DFT results

HSE06 predicts that Pb1 V2 in I4/mmm has a near-Fermi-level density of states (DOS, window half-width ≈ 0.2 eV) of 0.465 states/eV per atom, a mean Fermi velocity ⟨vF⟩ of 4.066 10⁵ m/s, a VRH shear modulus G of 58.83 GPa, a Hill-averaged Young's modulus of 156.1 GPa, an elastic stiffness coefficient c11 of 229.7 GPa and an elastic stiffness coefficient c12 of 148.8 GPa.